DFT results

InGa3PAs3 [Pm, monoclinic], Te_As (next to 2 Ga and 2 In), 1 in 12
functional: DFT (r2SCAN)
computed width of the largest electronic gap close to E_F: 0.778 eV
computed E_gap (HOMO-LUMO): 0.000 eV